Simulation summary

Calculations on a Si dangling bond with two Si and one O back-bonds near the SiO₂/Si(001) interface (model 3) (0.7 Å into the Si from interface 2, total charge -1, reaction: Si-H + H in a bond of the channel → bare Si + H2) with r2SCAN meta-GGA (remark: one path at one site in one model; the bonds that change differ from those named; the products have a lower arrangement; the same calculation in HSE06 missed its lab check) yield an energy of the final state relative to the neutral dangling bond alone, H2 in the gas and an electron at the conduction edge of Si of 0.89 eV.